Computed values

crystal & case & functional & remark & result \\
\hline
As-doped Si$_3$Ge (P-4m2, 1.04% of Si sites substituted, 3.8×10²⁰ cm⁻³) & ordered alloy, periodic array of neutral dopants, site beside 2 Si and 2 Ge, at the undoped r2SCAN lattice, site symmetry mm2, no spin-orbit coupling & r²SCAN & the same calculation in HSE06 missed its lab check; another form is close in energy, and other methods may prefer it; the sampled k-points may miss some valleys & Fermi level above the valence band edge 0.836 eV; optical effective mass of the electrons 0.441 m_e; unscreened plasma energy 1.08 eV \\
AlSb:Se (F-43m, [Se] = 1.1×10²¹ cm⁻³, 6.25% of the Sb sublattice) & periodic array of neutral dopants, at the undoped r2SCAN+rVV10 lattice, no spin-orbit coupling & LAK on r²SCAN geometries & the same calculation in HSE06 missed its lab check; the sampled k-points may miss some valleys & Fermi level above the valence band edge 1.834 eV \\
ZnO (P63mc) with Sc on 1.39% of the Zn sites (5.9×10²⁰ cm⁻³) & periodic array of neutral dopants, at the undoped r2SCAN lattice, no spin-orbit coupling & LAK on r²SCAN geometries & the same calculation in HSE06 missed its lab check & Fermi level above the valence band edge 2.317 eV; rise of the absorption edge 0.942 eV; optical effective mass of the electrons 0.402 m_e; unscreened plasma energy 1.42 eV \\
heavily As-doped ZnO (P6₃mc) at a doping level of 5.9×10²⁰ cm⁻³ (1.39% of Zn replaced) & periodic array of neutral dopants, at the undoped r2SCAN lattice, site symmetry m, no spin-orbit coupling & TASK on r²SCAN geometries & the same calculation in HSE06 missed its lab check; another form is close in energy, and other methods may prefer it & Fermi level above the valence band edge 2.861 eV; rise of the absorption edge 0.887 eV; optical effective mass of the electrons 0.419 m_e; unscreened plasma energy 1.39 eV \\
wurtzite CdS (P63mc) with I on 1.39% of the S sites (2.8×10²⁰ cm⁻³) & periodic array of neutral dopants, at the undoped r2SCAN+rVV10 lattice, no spin-orbit coupling & LAK on r²SCAN geometries & the same calculation in HSE06 missed its lab check & Fermi level above the valence band edge 2.630 eV; rise of the absorption edge 0.717 eV; optical effective mass of the electrons 0.318 m_e; unscreened plasma energy 1.10 eV \\
InN (P63mc) with C on 1.39% of the In sites (4.5×10²⁰ cm⁻³) & periodic array of neutral dopants, at the undoped r2SCAN lattice, site symmetry m, no spin-orbit coupling & r²SCAN & the same calculation in HSE06 missed its lab check & Fermi level above the valence band edge 1.295 eV; rise of the absorption edge 1.330 eV; optical effective mass of the electrons 0.345 m_e; unscreened plasma energy 1.33 eV \\